BaAl2Ga2O7 in P63/m, external pressure of 4.5 GPa; HSE; average electron effective mass 0.38 mₑ
RhCo3 in Imm2; GGA-PBEsol; Debye temperature from elastic constants 503.4 K
Cd2SnSiAs2Sb2 in P1; SCAN (remark: doubtful: it includes the strain energy of another functional's geometry); ΔE_f -0.05 eV/atom
Cd5Be3S7Te in Cm; r²SCAN; volume 21.7 Å3/atom
C15 ZrCo2, +1.5% (001) biaxial strain; r²SCAN (remark: without LO-TO splitting); top zone-centre optical mode 293 1/cm
Ti3VO8 in Immm; HSE; largest local magnetic moment (spin contribution) 0.983 μ_B
Sn3Ge2Si7 in P3m1; r²SCAN; ΔE_f 0.13 eV/atom
MnPtPdNi in P2/m; r²SCAN+rVV10 (remark: doubtful: it includes the strain energy of another functional's geometry); ΔE_f -0.28 eV/atom
Ru3Pt5 in Cmmm; r²SCAN; near-Fermi-level density of states (DOS, window half-width ≈ 0.2 eV) 1.296 states/eV per atom
WSBr4 in P-1, at 2 GPa; HSE06+D3; cell length a 6.259 angstrom; unit cell dimension b 6.990 angstrom; c-axis length 8.158 angstrom; volumetric mass density 5.489 g cm⁻³; mean nearest-neighbour distance 2.321 angstrom; shortest Br–neighbor distance in the first coordination shell 2.421 angstrom; vs experiment: WSBr4 (P21/c) at ambient pressure: density = 5.06 g/cm³ (single crystal, X-ray density, X-ray diffraction)
CaZn in Pm-3m; mBEEF; near-Fermi-level density of states (DOS, window half-width ≈ 0.2 eV) 0.665 states/eV per atom; Fermi velocity averaged over the Fermi surface 6.748 10⁵ m/s
Ru7Rh2Ni in P3m1; HSE; near-Fermi-level density of states (DOS, window half-width ≈ 0.2 eV) 0.705 states/eV per atom
Mn2FeGe3 in Cmmm; GGA-PBEsol; volume 14.3 Å3/atom
AuAl in P21/m; PET-OMAD-S (machine-learned potential) (remark: doubtful: it relaxed to a cell whose proportions differ from the given one's by over 8%); volume 17.0 Å3/atom
calcium peroxide (CaO2) in C2/c; TM (remark: doubtful); average electron effective mass 0.95 mₑ
AgCuZnSnTe4 in C2; PET-OMAD-S (machine-learned potential); volume 29.7 Å3/atom